DFT results

formula; case; functional; remark; result
gaseous Mn(OH)2; name: dihydroxomanganese; CCSD(T)//ωB97X-D3(BJ); "not checked against measurements; spin-contaminated"; "VIE 10.12 eV; vertical electron affinity 0.57 eV; adiabatic electron affinity (EA_a) 0.69 eV; negative-ion vertical detachment energy 0.82 eV"
gaseous TaCl2(OH); name: dichloro(hydroxo)tantalum; PBE0-D3(BJ)//ωB97X-D3(BJ); "not checked against measurements; a ground state's spin is unsure"; "VIE 7.21 eV; adiabatic ionization energy 7.09 eV; vertical electron affinity 0.62 eV; adiabatic electron affinity (EA_a) 0.92 eV"
gaseous MoCp2(OMe); name: bis(cyclopentadienyl)(methoxo)molybdenum; r2SCAN-D4//ωB97X-D3(BJ); not checked against measurements; "VIE 5.99 eV; adiabatic ionization energy 5.49 eV; vertical electron affinity 0.42 eV; adiabatic electron affinity (EA_a) 0.78 eV; negative-ion vertical detachment energy 0.98 eV"
gaseous RhHCl; name: chlorohydridorhodium; PBE0-D3(BJ)//ωB97X-D3(BJ); not checked against measurements; "VIE 9.27 eV; adiabatic IP (cation undergoes rearrangement) 8.02 eV; vertical electron affinity 1.50 eV; adiabatic electron affinity (EA_a) 2.18 eV"
gaseous Ge(SiH3)2; name: bis(silyl)germanium; r2SCAN-D4//ωB97X-D3(BJ); this method's mean absolute error is over its lab check's limit; VIE 8.48 eV
gaseous c-C4H2F6; name: 1,1,2,2,3,3-hexafluorocyclobutane; PBE0-D3(BJ)//ωB97X-D3(BJ); -; VIE 11.66 eV
gaseous SnHI3; name: hydridotriiodotin; B2GP-PLYP-D3(BJ)//ωB97X-D3(BJ); not checked against measurements; "VIE 9.55 eV; adiabatic ionization energy 9.06 eV; adiabatic electron affinity (EA_a) 2.24 eV"
gaseous In(MeCp)Me; name: methyl(methylcyclopentadienyl)indium; B2GP-PLYP-D3(BJ)//ωB97X-D3(BJ); not checked against measurements; "VIE 6.39 eV; adiabatic ionization energy 5.73 eV; vertical electron affinity 1.00 eV; adiabatic electron affinity (rearranged anion) 1.78 eV; vertical detachment energy of the isomerized anion 2.39 eV"